InGaZnO4 (amorphous, low density, 4.75 g/cm³), Zn atom (bonded to 4 O; 2.97 Å from the defect) at an O vacancy (charge 0; the missing O was bonded to 2 In and 1 Ga; nearest metals In at 1.5 Å, Ga at 1.9 Å, Zn at 3.0 Å, In at 3.1 Å and Ga at 3.4 Å) / r2SCAN (remark: not checked against measurements; a learned potential made the glass; includes a lasting rearrangement of the glass; with the core hole its sign may differ) / Zn 1s XPS binding energy shift (initial-state approximation) referenced to the mean of all Zn sites in the defect-free film: -0.47 eV / initial-state ΔBE(Zn 1s) vs. the same atom without the defect: 0.10 eV